Relaxed structures from a DFT study of CO adsorbed on Si-terminated tetragonal WSi2(112) precovered with 14.5 Si per nm²

They can include metastable forms and reference structures, such as a clean host or a free molecule. Learned potentials proposed many of the starting structures, and made any amorphous part.

A slab (COSi78W24), relaxed in rev-vdW-DF2 with the first 48 atoms held:
104
Lattice="12.8777 0 0 -3.2607 9.6582 0 0 0 27.5" pbc="T T F"
Si 3.079 3.092 6
Si 9.518 3.092 6
Si -0.154 6.311 6
Si 6.285 6.311 6
Si 3.051 9.531 6
Si 9.49 9.531 6
Si 5.51 2.3 6.67
Si 11.949 2.3 6.67
Si 2.276 5.519 6.67
Si 8.715 5.519 6.67
Si -0.957 8.739 6.67
Si 5.482 8.739 6.67
W 1.479 1.485 7.322
W 7.918 1.485 7.322
W 4.685 4.705 7.322
W 11.124 4.705 7.322
W 1.451 7.924 7.322
W 7.89 7.924 7.322
Si 3.887 0.671 7.973
Si 10.326 0.671 7.973
Si 0.654 3.89 7.973
Si 7.093 3.89 7.973
Si 3.86 7.109 7.973
Si 10.299 7.109 7.973
Si 3.085 3.098 8.643
Si 9.524 3.098 8.643
Si -0.148 6.317 8.643
Si 6.29 6.317 8.643
Si 3.057 9.537 8.643
Si 9.496 9.537 8.643
W 5.493 2.283 9.294
W 11.932 2.283 9.294
W 2.26 5.503 9.294
W 8.699 5.503 9.294
W -0.973 8.722 9.294
W 5.465 8.722 9.294
Si 1.462 1.468 9.946
Si 7.901 1.468 9.946
Si 4.668 4.688 9.946
Si 11.107 4.688 9.946
Si 1.435 7.907 9.946
Si 7.874 7.907 9.946
Si 3.893 0.676 10.616
Si 10.332 0.676 10.616
Si 0.66 3.896 10.616
Si 7.099 3.896 10.616
Si 3.866 7.115 10.616
Si 10.304 7.115 10.616
W 9.486 9.531 11.229
W 3.08 3.093 11.338
W 9.518 3.083 11.267
W -0.162 6.327 11.286
W 6.285 6.316 11.335
W 3.042 9.518 11.31
Si 5.506 2.26 11.894
Si 11.927 2.288 11.903
Si 2.262 5.499 11.933
Si 8.713 5.5 11.887
Si -1.027 8.743 11.915
Si 5.473 8.713 11.916
Si 1.423 1.456 12.604
Si 4.688 4.711 12.629
Si 11.106 4.687 12.638
Si 7.954 7.995 12.556
Si 7.935 1.459 12.682
Si 1.426 7.936 12.676
W 10.38 0.692 13.239
W 0.642 3.926 13.218
W 7.14 3.865 13.192
W 3.863 0.703 13.268
W 3.846 7.119 13.309
W 10.303 7.093 13.262
Si -0.231 6.283 13.824
Si 9.574 3.121 13.855
Si 6.324 6.226 13.928
Si 3.027 9.517 13.917
Si 2.967 3.067 13.983
Si -0.479 1.833 14.41
Si 5.444 2.554 14.485
Si 8.695 5.51 14.486
Si -1.024 8.723 14.504
Si 5.386 9.052 14.487
Si 1.992 5.873 14.594
Si 8.799 8.712 14.804
Si 2.719 1.259 15.625
Si -0.515 4.071 15.65
Si 4.775 6.017 15.709
Si 9.67 1.446 15.795
Si 7.784 3.274 15.789
Si 10.81 6.024 15.811
Si 4.951 0.41 15.964
Si 7.162 7.205 16.059
Si 3.452 7.956 16.082
Si 3.846 3.841 16.151
Si 0.466 0.48 16.34
Si 1.599 4.646 16.72
Si -0.661 7.842 16.665
Si 8.632 5.374 16.911
Si 5.544 8.952 16.89
Si 11.708 2.147 16.962
Si 5.703 2.477 16.95
Si 1.52 6.925 17.058
C -1.836 8.993 17.767
O -2.052 9.026 18.943

A slab (COSi78W24), relaxed in rev-vdW-DF2 with the first 48 atoms held:
104
Lattice="12.8777 0 0 -3.2607 9.6582 0 0 0 27.5" pbc="T T F"
Si 3.079 3.092 6
Si 9.518 3.092 6
Si -0.154 6.311 6
Si 6.285 6.311 6
Si 3.051 9.531 6
Si 9.49 9.531 6
Si 5.51 2.3 6.67
Si 11.949 2.3 6.67
Si 2.276 5.519 6.67
Si 8.715 5.519 6.67
Si -0.957 8.739 6.67
Si 5.482 8.739 6.67
W 1.479 1.485 7.322
W 7.918 1.485 7.322
W 4.685 4.705 7.322
W 11.124 4.705 7.322
W 1.451 7.924 7.322
W 7.89 7.924 7.322
Si 3.887 0.671 7.973
Si 10.326 0.671 7.973
Si 0.654 3.89 7.973
Si 7.093 3.89 7.973
Si 3.86 7.109 7.973
Si 10.299 7.109 7.973
Si 3.085 3.098 8.643
Si 9.524 3.098 8.643
Si -0.148 6.317 8.643
Si 6.29 6.317 8.643
Si 3.057 9.537 8.643
Si 9.496 9.537 8.643
W 5.493 2.283 9.294
W 11.932 2.283 9.294
W 2.26 5.503 9.294
W 8.699 5.503 9.294
W -0.973 8.722 9.294
W 5.465 8.722 9.294
Si 1.462 1.468 9.946
Si 7.901 1.468 9.946
Si 4.668 4.688 9.946
Si 11.107 4.688 9.946
Si 1.435 7.907 9.946
Si 7.874 7.907 9.946
Si 3.893 0.676 10.616
Si 10.332 0.676 10.616
Si 0.66 3.896 10.616
Si 7.099 3.896 10.616
Si 3.866 7.115 10.616
Si 10.304 7.115 10.616
W 9.484 9.525 11.226
W 3.079 3.08 11.315
W 9.518 3.08 11.267
W -0.163 6.33 11.274
W 6.301 6.319 11.343
W 3.038 9.539 11.316
Si 5.511 2.275 11.895
Si 11.919 2.259 11.919
Si 8.716 5.522 11.888
Si 5.479 8.719 11.947
Si -1.026 8.751 11.924
Si 2.236 5.483 12.025
Si 1.428 1.455 12.595
Si 4.685 4.736 12.613
Si 11.104 4.671 12.64
Si 1.41 7.967 12.597
Si 7.96 7.987 12.584
Si 7.911 1.464 12.715
W 0.596 3.852 13.185
W 7.146 3.908 13.196
W 10.366 7.096 13.236
W 3.872 7.15 13.211
W 3.863 0.74 13.278
W 10.345 0.679 13.277
Si 9.561 3.081 13.848
Si -0.125 6.212 13.818
Si 2.905 3.176 13.943
Si 3.007 9.511 13.932
Si 6.32 6.241 14.014
Si 5.369 2.738 14.444
Si -0.53 1.865 14.479
Si 8.898 5.412 14.465
Si -0.933 8.671 14.516
Si 5.287 8.985 14.552
Si 8.927 8.799 14.737
Si 1.964 6.823 14.945
Si 4.335 6.056 15.511
Si 2.688 1.404 15.582
Si -0.251 4.259 15.686
Si 7.819 3.326 15.8
Si -1.95 6.121 15.84
Si 4.912 0.668 15.922
Si 9.771 1.486 15.857
Si 7.409 7.293 15.982
Si 3.767 3.824 16.171
Si 0.597 0.495 16.36
Si 1.841 5.152 16.715
Si 1.517 8.186 16.783
Si 11.861 2.276 16.918
Si 5.718 2.639 16.947
Si 8.729 5.419 16.887
Si -0.989 8.165 16.881
Si 5.745 8.868 16.873
Si 3.764 7.473 17.368
C 2.828 6 18.362
O 2.754 5.645 19.497

A slab (COSi78W24), relaxed in rev-vdW-DF2 with the first 48 atoms held:
104
Lattice="12.8777 0 0 -3.2607 9.6582 0 0 0 27.5" pbc="T T F"
Si 3.079 3.092 6
Si 9.518 3.092 6
Si -0.154 6.311 6
Si 6.285 6.311 6
Si 3.051 9.531 6
Si 9.49 9.531 6
Si 5.51 2.3 6.67
Si 11.949 2.3 6.67
Si 2.276 5.519 6.67
Si 8.715 5.519 6.67
Si -0.957 8.739 6.67
Si 5.482 8.739 6.67
W 1.479 1.485 7.322
W 7.918 1.485 7.322
W 4.685 4.705 7.322
W 11.124 4.705 7.322
W 1.451 7.924 7.322
W 7.89 7.924 7.322
Si 3.887 0.671 7.973
Si 10.326 0.671 7.973
Si 0.654 3.89 7.973
Si 7.093 3.89 7.973
Si 3.86 7.109 7.973
Si 10.299 7.109 7.973
Si 3.085 3.098 8.643
Si 9.524 3.098 8.643
Si -0.148 6.317 8.643
Si 6.29 6.317 8.643
Si 3.057 9.537 8.643
Si 9.496 9.537 8.643
W 5.493 2.283 9.294
W 11.932 2.283 9.294
W 2.26 5.503 9.294
W 8.699 5.503 9.294
W -0.973 8.722 9.294
W 5.465 8.722 9.294
Si 1.462 1.468 9.946
Si 7.901 1.468 9.946
Si 4.668 4.688 9.946
Si 11.107 4.688 9.946
Si 1.435 7.907 9.946
Si 7.874 7.907 9.946
Si 3.893 0.676 10.616
Si 10.332 0.676 10.616
Si 0.66 3.896 10.616
Si 7.099 3.896 10.616
Si 3.866 7.115 10.616
Si 10.304 7.115 10.616
W 9.49 9.53 11.231
W 3.082 3.083 11.332
W 9.513 3.08 11.256
W -0.155 6.327 11.286
W 6.281 6.319 11.34
W 3.041 9.519 11.325
Si 5.505 2.256 11.907
Si 11.926 2.282 11.901
Si 2.26 5.494 11.918
Si 8.712 5.504 11.881
Si -1.032 8.746 11.946
Si 5.473 8.72 11.911
Si 7.957 7.99 12.548
Si 1.433 1.457 12.619
Si 4.69 4.708 12.609
Si 11.103 4.678 12.628
Si 7.932 1.469 12.691
Si 1.428 7.929 12.702
W 10.371 0.699 13.226
W 0.642 3.925 13.183
W 7.145 3.881 13.187
W 10.307 7.085 13.223
W 3.873 0.694 13.323
W 3.859 7.113 13.326
Si 9.582 3.11 13.84
Si -0.213 6.26 13.831
Si 3.059 9.555 13.891
Si 2.936 3.104 14.014
Si 6.32 6.238 13.972
Si -0.49 1.856 14.435
Si 5.37 2.713 14.488
Si 8.743 5.475 14.471
Si 5.462 8.995 14.495
Si 2.077 5.705 14.556
Si -0.866 8.542 14.552
Si 8.852 8.754 14.735
Si 2.634 1.283 15.643
Si -0.425 4.181 15.664
Si 4.704 5.875 15.664
Si 9.713 1.445 15.8
Si 7.775 3.26 15.781
Si 10.769 6.02 15.804
Si 4.845 0.537 15.985
Si 7.303 7.261 16
Si 3.798 7.947 16.089
Si 0.463 0.481 16.318
Si 3.683 3.811 16.34
C 2.14 8.545 16.705
Si 1.551 5.067 16.791
Si 11.746 2.218 16.936
Si 5.677 2.527 16.946
Si 8.621 5.345 16.911
Si -1.329 8.046 16.862
Si 5.762 8.961 16.947
Si 0.883 7.302 17.318
O 1.922 8.364 18.164

A slab (Si78W24), relaxed in rev-vdW-DF2 with the first 48 atoms held:
102
Lattice="12.8777 0 0 -3.2607 9.6582 0 0 0 27.5" pbc="T T F"
Si 3.079 3.092 6
Si 9.518 3.092 6
Si -0.154 6.311 6
Si 6.285 6.311 6
Si 3.051 9.531 6
Si 9.49 9.531 6
Si 5.51 2.3 6.67
Si 11.949 2.3 6.67
Si 2.276 5.519 6.67
Si 8.715 5.519 6.67
Si -0.957 8.739 6.67
Si 5.482 8.739 6.67
W 1.479 1.485 7.322
W 7.918 1.485 7.322
W 4.685 4.705 7.322
W 11.124 4.705 7.322
W 1.451 7.924 7.322
W 7.89 7.924 7.322
Si 3.887 0.671 7.973
Si 10.326 0.671 7.973
Si 0.654 3.89 7.973
Si 7.093 3.89 7.973
Si 3.86 7.109 7.973
Si 10.299 7.109 7.973
Si 3.085 3.098 8.643
Si 9.524 3.098 8.643
Si -0.148 6.317 8.643
Si 6.29 6.317 8.643
Si 3.057 9.537 8.643
Si 9.496 9.537 8.643
W 5.493 2.283 9.294
W 11.932 2.283 9.294
W 2.26 5.503 9.294
W 8.699 5.503 9.294
W -0.973 8.722 9.294
W 5.465 8.722 9.294
Si 1.462 1.468 9.946
Si 7.901 1.468 9.946
Si 4.668 4.688 9.946
Si 11.107 4.688 9.946
Si 1.435 7.907 9.946
Si 7.874 7.907 9.946
Si 3.893 0.676 10.616
Si 10.332 0.676 10.616
Si 0.66 3.896 10.616
Si 7.099 3.896 10.616
Si 3.866 7.115 10.616
Si 10.304 7.115 10.616
W 9.489 9.532 11.225
W 3.077 3.088 11.32
W 9.516 3.082 11.259
W -0.155 6.325 11.274
W 6.29 6.317 11.32
W 3.041 9.524 11.308
Si 5.508 2.259 11.905
Si 11.925 2.28 11.911
Si 2.263 5.503 11.912
Si 8.72 5.506 11.883
Si 5.469 8.72 11.916
Si -1.025 8.752 11.931
Si 1.441 1.468 12.622
Si 4.691 4.704 12.638
Si 7.953 7.993 12.561
Si 7.905 1.454 12.707
Si 11.106 4.679 12.655
Si 1.434 7.938 12.706
W 10.364 0.7 13.222
W 0.65 3.921 13.192
W 7.143 3.885 13.192
W 10.322 7.098 13.22
W 3.871 0.717 13.278
W 3.87 7.115 13.275
Si 9.568 3.115 13.847
Si -0.189 6.279 13.823
Si 6.35 6.255 13.918
Si 2.971 3.167 13.998
Si 2.971 9.504 14.026
Si -0.507 1.863 14.444
Si 5.402 2.616 14.487
Si 8.748 5.51 14.476
Si 2.12 5.721 14.53
Si -0.856 8.606 14.509
Si 5.364 9.051 14.476
Si 8.887 8.801 14.713
Si 2.675 1.376 15.611
Si -0.327 4.256 15.71
Si 4.784 6.021 15.67
Si 9.728 1.487 15.806
Si 7.783 3.294 15.796
Si 10.816 6.078 15.821
Si 7.261 7.258 15.994
Si 4.78 0.411 16.167
Si 3.559 7.949 16.181
Si 0.578 0.444 16.332
Si 3.692 3.965 16.312
Si 1.613 5.358 16.815
Si -1.045 8.089 16.826
Si 11.834 2.22 16.886
Si 5.632 2.539 16.906
Si 8.645 5.402 16.903
Si 5.664 8.964 16.877
Si 1.431 7.89 17.409
